Computed values

ordered Cs₀.₅K₀.₂₅Rb₀.₂₅Mg₀.₅Cd₀.₅Sb (#42), +1.2% strain applied along the [100] axis / TASK / electron band mass: 0.23 mₑ